DFT results

Calculations on P on O's site in beta-Ga2O3 [C2/m] (on the O site with 4 Ga neighbours at a mean 2.01 Å, and after taking an electron on the O site with 3 Ga neighbours at a mean 1.87 Å, net spin 0 μB at charge +7 and 1 μB at charge +6) with HSE06 hybrid DFT (remark: it has rearranged away from the named sites; the same atoms are lower as another defect; one charge is never the lowest (negative U); an unsure charge correction; one vibration describes it poorly; the host also self-traps holes; from an extrapolated curve; such barriers missed their lab check, and real ones can be far lower) yield a Marcus capture barrier (hole capture at charge +6) of 0.07 eV.